| compound | system | functional | remark | quadrupole coupling C_Q of ¹⁷O [MHz] |
|---|---|---|---|---|
| underdense amorphous InGaZnO4 of density 4.75 g/cm³ | O atom (bonded to 2 In, 1 Ga and 1 Zn; 2.85 Å from the defect) at an O vacancy (charge 0; the missing O was bonded to 2 In, 1 Ga and 1 Zn; nearest metals Zn at 1.8 Å, Ga at 1.9 Å, In at 2.6 Å, In at 2.6 Å and Ga at 3.3 Å) | LAK on r²SCAN geometries | such values missed their lab check; a learned potential made the glass | 2.67 |